Compound & System & Functional & Remark & Result \\
\hline
a-SiO2 (4.1 OH/nm²) & reaction O-H* + Hf(NMe2)4 → O-Hf(NMe2)3* + HNMe2 (Hf(NMe2)4 = tetrakis(dimethylamido)hafnium) at a full inhibitor layer of dichlorodimethylsilane (bound by SiMe2Cl2 + H* → SiC2H6Cl* + HCl; 2.8 per nm²), less one molecule per cell,, 1.45 nm² cell, gas at 10 Pa & transition-state theory on r2SCAN+rVV10 & not checked against measurements; from a constrained structure, not a true saddle; one patch of a glass that a learned potential made; the slab has a lower form; with estimated vibrations & log10 of the net turnover frequency in s⁻¹ at 150 °C, neglecting competing reactions 2.7; log10 of the net turnover frequency in s⁻¹ at 250 °C, neglecting competing reactions 1.1; log10 of the net turnover frequency in s⁻¹ at 350 °C, neglecting competing reactions 0.1 \\
amorphous Si3N4 with 4.3 NH2 and 4.3 NH per nm² & reaction N-H* + Ru(tmm)(CO)3 → N-Ru(CO)3(tmm·H)* (Ru(tmm)(CO)3 = tricarbonyl(trimethylenemethane)ruthenium) at a full inhibitor layer of butylamine (bound by BuNH2 → C4H11N*; 1.7 per nm²), less one molecule per cell,, 1.16 nm² cell, gas at 10 Pa & transition-state theory on rev-vdW-DF2//r2SCAN+rVV10 & not checked against measurements; a lower path may exist; from a constrained structure, not a true saddle; its edge-sharing tetrahedra may be unusually reactive; one patch of a glass that a learned potential made; the product can fall back, so it assumes a further step that takes 1 s; the slab has a lower form; the true top may be higher; with estimated vibrations & log10 of the net turnover frequency in s⁻¹ at 150 °C, neglecting competing reactions -13.9; log10 of the net turnover frequency in s⁻¹ at 250 °C, neglecting competing reactions -13.8; log10 of the net turnover frequency in s⁻¹ at 350 °C, neglecting competing reactions -13.8 \\
clean Ru(0001) surface & reaction Ru(chd)(CO)3 → Ru(chd)(CO)2* + CO* (Ru(chd)(CO)3 = tricarbonyl(1,3-cyclohexadiene)ruthenium), 1.01 nm² cell, gas at 10 Pa & transition-state theory on optB88-vdW//r2SCAN+rVV10 & r2SCAN+rVV10 missed its lab check on sticking probabilities & log10 of the net turnover frequency in s⁻¹ at 150 °C, neglecting competing reactions 4.2; log10 of the net turnover frequency in s⁻¹ at 250 °C, neglecting competing reactions 4.2; log10 of the net turnover frequency in s⁻¹ at 350 °C, neglecting competing reactions 4.1; log10 of the net turnover frequency in s⁻¹ at 450 °C, neglecting competing reactions 4.1 \\
a-Al2O3 (7.2 OH/nm²) & reaction MoCl5 → MoCl4* + Cl* at a full inhibitor layer of ethanol (bound by EtOH + OH* → C2H5O* + H2O; 5.4 per nm²), 1.11 nm² cell, gas at 10 Pa & transition-state theory on optB88-vdW//r2SCAN+rVV10 & not checked against measurements; from a constrained structure, not a true saddle; one patch of a glass that a learned potential made; the product can fall back, so it assumes a further step that takes 1 s; the slab has a lower form; the top may be a constrained point on the way into the layer; with estimated vibrations & log10 of the net turnover frequency in s⁻¹ at 250 °C, neglecting competing reactions -16.9; log10 of the net turnover frequency in s⁻¹ at 400 °C, neglecting competing reactions -16.2; log10 of the net turnover frequency in s⁻¹ at 550 °C, neglecting competing reactions -15.7 \\
clean W(110) surface & reaction MoO2(acac)2 → MoO2(acac)* + acac* (MoO2(acac)2 = bis(acetylacetonato)dioxomolybdenum), 1.48 nm² cell, gas at 10 Pa & transition-state theory on r2SCAN+rVV10 & this method missed its lab check on sticking probabilities; a higher saddle may lie on the way; other bonds change too; the adsorbed molecule has a nearly broken bond; the product can fall back, so it assumes a further step that takes 1 s; with estimated vibrations & log10 of the net turnover frequency in s⁻¹ at 150 °C, neglecting competing reactions 1.5; log10 of the net turnover frequency in s⁻¹ at 250 °C, neglecting competing reactions 0.9; log10 of the net turnover frequency in s⁻¹ at 350 °C, neglecting competing reactions 0.5; log10 of the net turnover frequency in s⁻¹ at 450 °C, neglecting competing reactions 0.2 \\